According to rev-vdW-DF2//r²SCAN+rVV10, the reaction H2Se(g) → SeH* + H* (dissociative adsorption) at two bonded surface atoms (bare Si and bare Si) on otherwise H-terminated Si(110) (surface supercell of 1.25 nm²) (remark: r2SCAN+rVV10 missed its lab check on barriers) has an energy barrier measured from the adsorbed state of 0.06 eV, a relative energy of the transition state (zero = separated reactants) of -0.73 eV and an energy barrier of the reverse step of 1.91 eV.
At the r2SCAN level, interstitial C in cubic diamond (C) (ground-state configuration in each charge state) (remark: the spin is unsure) shows a charge-state transition level (−/0) referenced to the VBM of 3.68 eV, a pressure coefficient of ε(0/-1) − EV of 2 meV/GPa and a pressure coefficient of the depth of the (0/-1) charge transition level below the conduction band edge of 3 meV/GPa.
According to r²SCAN-D4//PBE0-D3(BJ), the gas-phase reaction Zr(tBu)Cl3 → ZrHCl3 + Me2C=CH2 (remark: not checked against measurements; the saddle lies below the separated products) has a ΔH‡_298K for a single step of 115.3 kJ mol⁻¹.
At the r2SCAN level, polar orthorhombic (Pca21) Hf0.5Zr0.5O2 with Al on 6.25% of the cation sites and W on 3.12% of the cation sites (stress-free, one quasi-random Zr15Hf14Al2WO64 cell, single domain, axis 1 the long one and 3 along the polarization as counted from fluorite) (remark: not checked against measurements) shows a C11 of 261 GPa, a C22 of 376 GPa, a C33 of 375 GPa, a C23 of 123 GPa, a C13 of 68 GPa and a C12 of 102 GPa.
According to r2SCAN, a Zn atom (bonded to 4 O at 1.88 to 2.04 Å) in a-InGaZnO (In:Ga:Zn = 1:3:2) (defect-free quenched configuration #4) (remark: such values missed their lab check; a learned potential made the glass) has a ⁶⁷Zn NMR quadrupolar coupling parameter C_Q of -23.7 MHz and a quadrupole asymmetry parameter η of 0.28.
At the r²SCAN + spin-orbit coupling level, HfPdSi (space group #62) (at the r2SCAN equilibrium geometry, lattice constants ordered b < a < c) (remark: its Fermi surface is small, so slight doping could change this greatly) shows a vF (Fermi-surface average) of 3.63 ×10⁵ m/s.
At the LDA level, Zr-doped Sr2TiO4 (Ruddlesden-Popper phase, 2 Ti replaced per 4 formula units) (lowest arrangement found, stress-free, space group P21/c, the ideal Ruddlesden-Popper cell's axes a ≤ b, single domain at 0 K and fixed strain) (remark: the same calculation in r2SCAN+rVV10 missed its lab check) shows a directionally averaged static relative permittivity εr of 29.9, a zero-frequency relative permittivity along a of 36.1, a total (electronic + ionic) dielectric constant along b of 36.1 and a static k value in the c direction of 17.4.
According to LAK with a full core hole on r²SCAN geometries, a hydroxyl's O at interstitial H (charge +1) in amorphous InZnO_x (In/Zn = 1/1) (remark: such values missed their lab check; a learned potential made the glass; some sites aren't minima in HSE06; most sites include a lasting rearrangement of the glass) has a mean O K-edge XAS centroid shift for the 3 sites bonded to 1 In and 2 Zn, relative to the same atom in the defect-free structure of 1.05 eV and a shift of the centroid of the O K-edge absorption (relative to the same atom without the defect, mean over the 3 sites where it's bonded to 3 Zn) of 0.94 eV.
At the r²SCAN + Boltzmann transport with a constant relaxation time level, A15 V3Sb (space group #223) (r2SCAN-optimized geometry) (remark: this method missed its lab check on Hall coefficients for a constant mean free path) shows an ordinary low-field Hall coefficient RH at 295 K (negative for electrons) of 3.80 ×10⁻¹⁰ m³/C.
According to DD-PBE0 on r²SCAN geometries, an additional copper atom in the amorphous Hf2Si2O5N2 matrix (q = +1, cell-to-cell mean) (remark: not checked against measurements; a learned potential made the glass) has an energy barrier to migrate 10 Å from the most stable site of 1.49 eV.
According to PBEsol (partly with r²SCAN force constants) + T-matrix and Boltzmann transport, a Cu substitutional on Ga in monoclinic Ga2O3 (octahedral Ga site, neutral charge state with 2 unpaired electrons, defect concentration 1×10²⁰ cm⁻³) (remark: the same calculation in r2SCAN missed its lab check; leaves out scattering by the defect's spin or reorientation) has a mean phonon scattering rate at 1.5 THz due solely to defect-induced IFC changes of 0.35 ns⁻¹, a mean phonon scattering rate at 2 THz due solely to defect-induced IFC changes of 1.1 ns⁻¹, a mean phonon scattering rate at 3 THz due solely to defect-induced IFC changes of 3.8 ns⁻¹, a mean phonon scattering rate at 4 THz due solely to defect-induced IFC changes of 19 ns⁻¹ and a mean phonon scattering rate at 6 THz due solely to defect-induced IFC changes of 24 ns⁻¹.
According to PBEsol, wurtzite GaN with 41.7% Sc on the cation sublattice (ε = -3% (biaxial), (0001) film, Ga28Sc20N48 SQS supercell, collective wurtzite-to-wurtzite inversion via the layered-hexagonal geometry) (remark: not checked against measurements) has a polarisation switching barrier of 441.7 meV per formula unit and an energy difference between the reversed and initial states at fixed dopant positions of -1.2 meV per formula unit.
At the r²SCAN + one-dimensional multiphonon theory with HSE06 coupling level, an As substitutional on O in monoclinic HfO2 (space group #14) (O site type: 3 × Hf at mean 2.08 Å, spin polarization 1 μB at q = +2 and 0 μB at q = +1, metastable minimum used for q = +1) (remark: it has rearranged away from the named sites; one charge is never the lowest (negative U); the host also self-traps holes; such values missed their lab check badly, and real capture can be far faster) shows a σp(T = 300 K) for direct multiphonon capture of a hole at a defect of charge +1 of 1.3e-22 cm².
At the ωB97X-D3(BJ) level, gaseous GeEtCl2 (name: dichloro(ethyl)germanium) shows a stockholder (Hirshfeld) charge on Ge of 0.35 e, a Hirshfeld charge of the ethyl ligand of -0.02 e, a Hirshfeld charge per Cl atom of -0.17 e, a Hirshfeld ρs(Ge) of 0.63, a Hirshfeld spin on the Et ligand of 0.16 and an unpaired spin population on each chlorine from Hirshfeld analysis of 0.10.
According to LDA, layered h-AlN (constrained flat) with 16.7% Sc on the cation sublattice and the dopants restricted to every other c-plane (unstrained Al40Sc8N48 supercell) has a unit-cell dimension a of 3.344 Å and a cell length c of 4.171 Å.
According to r²SCAN+rVV10//rev-vdW-DF2, the bond scission of adsorbed CHNH that gives HCN* and H* on molybdenum (111) (remark: the same calculation in rev-vdW-DF2 missed its lab check) has an energy barrier for the surface reaction from the adsorbed initial state of 0.88 eV.